First-principles data

We ran r2SCAN on an O atom (bonded to 1 In, 1 Ga and 2 Zn; 2.88 Å from the defect) at an O vacancy holding two H (charge 0; as two H on metals; the missing O was bonded to 3 Ga; nearest metals Ga at 1.6 Å, Ga at 2.1 Å, Ga at 2.8 Å, Ga at 2.9 Å and Zn at 3.3 Å) in melt-quenched amorphous InGaZnO4 (quench rate 3 K/ps) (remark: such values missed their lab check; a learned potential made the glass; includes a lasting rearrangement of the glass) and found that its oxygen-17 quadrupolar coupling C_Q is -2.63 MHz and its EFG asymmetry parameter η is 0.57.